[rVV10] IrNiSe4 (C2/m, no. 12), 2D sheet, number of layers: 3: vacuum work function = 5.45 eV
[rMS-RPBEl] RuPt (P-6m2, no. 187), (11-20)-oriented surface, film thickness 8.2 Å: vacuum work function = 4.82 eV
[r²SCAN] RuIr (P-6m2, no. 187), (11-20)-oriented surface, film thickness 4.1 Å: vacuum work function = 4.74 eV
[r2SCAN+D3(BJ)] Ru5Rh (R32), (10-10) surface, 4.0 Å film: vacuum work function = 4.41 eV
[r²SCAN] LaTe2S, neutral La vacancy in a sheet, simulation box of 32 atoms (remark: doubtful): vacuum work function = 5.29 eV
[r²SCAN] ScPdP (Pnma, no. 62), (001)-oriented surface, film thickness 7.4 Å: vacuum work function = 3.10 eV
[r²SCAN] Cu8Se (I4/mmm), (100) surface, 3.9 Å film (remark: doubtful: the cells may differ in a second way, such as a distortion that only some of them made, so their differences needn't come from the stated change): vacuum work function = 4.09 eV
[HSE06] Fe3CoNi (P4mm, no. 99), (110)-oriented surface, film thickness 3.5 Å: vacuum work function = 4.23 eV
[HSEsol+SOC] Hf5In2, (100)-cut slab, approximately 13 Å thick, {211} in cubic notation, with scandium replacing the outermost hafnium: vacuum work function = 3.32 eV
[TM] PdAg4Sn, (100)-cut slab, film thickness ~9 Å, plane indexed on the ordered lattice, Cu replacing the outermost Ag atoms: vacuum work function = 4.73 eV
[PBEsol] Nb2Co3Zn2 (R-3m, no. 166), (0001)-oriented surface, film thickness 12.6 Å: vacuum work function = 4.56 eV
[r²SCAN] Sc2Zr3N4 (P-3m1, no. 164), (10-10)-oriented surface, film thickness 8.3 Å: vacuum work function = 3.54 eV